Simulation summary

[r²SCAN] amorphous InGaZnO4 of low density (4.75 g/cm³), O atom (bonded to 1 In, 2 Ga and 1 Zn; 2.92 Å from the defect) at an O vacancy holding one H (charge +1; as H on metal; the missing O was bonded to 2 In and 1 Zn; nearest metals In at 2.1 Å, Zn at 2.5 Å, In at 2.6 Å, Zn at 2.9 Å and Zn at 3.7 Å) (remark: such values missed their lab check; a learned potential made the glass): ¹⁷O quadrupole coupling C_Q (eQV_zz/h) = 4.40 MHz, quadrupole asymmetry parameter η = 0.74